First-principles data

compound & space group & method & shear modulus [GPa] & Young's modulus [GPa] \\
\hline
Sr$_4$La$_5$C$_{18}$ & P4/mmm & r2SCAN & 32 & 84 \\
AgTe & P$\bar{3}$m1 & r²SCAN+rVV10 & 3 & 9 \\
LaBe$_2$N$_2$ & P4/mbm & r²SCAN+rVV10 & 92 & 227 \\
PaFeC$_2$ & P4/nmm & r2SCAN & 113 & 290 \\